DFT results

HSE03 gives a (110) film of Ru-Ir-Ni-Al compound Ru₃Ir₂NiAl₂ (about 8 Å thick (on the ordered crystal's own axes), with Ga for the outermost Al) a calculated band gap of 0.00 eV. DFT-HSE06 gives orthorhombic SrAg₂TeS (space group Cmcm) a calculated band gap of 1.44 eV. DFT-PBEsol gives the (100) face of orthorhombic hafnium titanium vanadium oxide (HfTiV₂O₈) (space group Cmmm) (9.7 Å film) a calculated band gap of 0.00 eV. HISS predicts that a (001) film of Ti3Ni (about 8 Å thick, with Fe for the outermost Ni) has a calculated band gap of 0.00 eV. HSEsol predicts that the (112̄0) face of trigonal ruthenium cobalt lead oxide (RuCoPbO₆) (space group P312) (5.0 Å film) has a calculated band gap of 1.86 eV. DFT-r2SCAN gives a (100) film of Lu-Ni-In compound Lu₂Ni₂In (about 7 Å thick, with Y for the outermost Lu) a calculated band gap of 0.00 eV. DFT-HSE06 predicts that the (100) surface of Ag2ZnSiO4 (space group I-4) (7.4 Å film) has a calculated band gap of 2.29 eV. DFT-r2SCAN gives the (100) face of triclinic vanadium silver oxide (V₂AgO₆) (space group P1̄) (10.4 Å film) a calculated band gap of 0.28 eV.